amorphous HfO2 with 6.7 OH per nm², reaction O-H* + Hf(OtBu)4 → O-Hf(OtBu)3* + tBuOH (Hf(OtBu)4 = tetrakis(tert-butoxo)hafnium) at a full inhibitor layer of (dimethylamino)trimethylsilane (bound by SiMe3(NMe2) + H* → SiC3H9* + C2H7N; 2.5 per nm²), 1.19 nm² cell, gas at 10 Pa
functional: transition-state theory on optB88-vdW//r2SCAN+rVV10
remark: not checked against measurements; a surface atom is drawn up, over an unknown barrier; an unconfirmed saddle; one patch of a glass that a learned potential made; the top may be a constrained point on the way into the layer; with estimated vibrations
log10 of the backward rate constant (s⁻¹) at 250 °C: 11.0
log10 of the reactive sticking probability at 250 °C: -10.7

bare TiN(100) slab, reaction MoOCl4 → MoOCl3* + Cl* at a full inhibitor layer of 3-hexyne (bound by hexyne → C6H9* + ½ H2; 2.8 per nm²), less one molecule per cell,, 1.78 nm² slab cell, gas phase at 10 Pa
functional: transition-state theory on rev-vdW-DF2//r2SCAN+rVV10
remark: not checked against measurements; its electronic state is in doubt; the product can fall back, so it assumes a further step that takes 1 s; with estimated vibrations
log10 of the net rate per site in s⁻¹ at 250 °C, ignoring competing reactions: -3.7
log10 of the net rate per site in s⁻¹ at 400 °C, ignoring competing reactions: -2.7
log10 of the net rate per site in s⁻¹ at 550 °C, ignoring competing reactions: -2.1

clean (110) surface of tungsten, bis(diethylamino)silane adsorbed on a full inhibitor layer of butanethiol (bound by BuSH → C4H9S* + ½ H2; 6.1 per nm²), 1.48 nm² slab cell, gas phase at 10 Pa
functional: transition-state theory on rev-vdW-DF2//r2SCAN+rVV10
remark: not checked against measurements; with estimated vibrations
log10(θ) at adsorption-desorption equilibrium for the intact molecule, 250 °C, reactions ignored: -11.8

amorphous SiO2 with 4.1 OH/nm², reaction O-H* + Ru(tmm)(CO)3 → O-Ru(CO)3(tmm·H)* (Ru(tmm)(CO)3 = tricarbonyl(trimethylenemethane)ruthenium) at a full inhibitor layer of (dimethylamino)dimethyl(octyl)silane (bound by SiMe2(nOct)(NMe2) + H* → SiC10H23* + C2H7N; 2.8 per nm²), 1.45 nm² supercell
functional: optB88-vdW//r2SCAN+rVV10
remark: not checked against measurements; from a constrained structure, not a true saddle; one patch of a glass that a learned potential made; the slab has a lower form
saddle-point energy relative to the isolated reactants: 3.30 eV
energy barrier with respect to the adsorbed state: 4.35 eV
ETS(inhibited) − ETS(uninhibited), each at its best site: 3.40 eV